Computed values

crystal  symmetry  case  functional  remark  result
Pd1 Sc2 Zr1  P4/mmm  -  r2SCAN  -  density of states within about 0.2 eV of the Fermi energy 1.064 states/eV per atom; average v_F 3.093 10⁵ m/s
Ag2SnCl6  R-3  -3% biaxial strain in the (0001) plane  mTASK  -  conduction-band effective mass 1.14 m_0
Au1 Hf1 Ni2 Zr1  Cmmm  -1% biaxial strain in the (001) plane  r2SCAN  -  atomic volume 16 Å^3/atom
Co2 Cu4 Mn1 Pt1  Fmm2  -  PBEsol  -  magnetic moment per atom 0.9 μB per atom
CuAl6Sb2  P-62m  -  SG4  -  atomic volume 19 Å^3/atom
Mg1 Nb2 Pt9  P4/mmm  -  r2SCAN  -  atomic volume 16 Å^3/atom
Lu3 Sb4 Sc1  Pm-3m  +1.5% uniaxial strain along [111]  rMS-RPBEl  doubtful  k (589 nm) 2.139
Ge2 Se1 Te1  Pm  -  vdW-DF2  doubtful: it includes the strain energy of another functional's geometry  total energy with respect to the R3m configuration with 40% unlike-atom pairs -5.607 meV atom⁻¹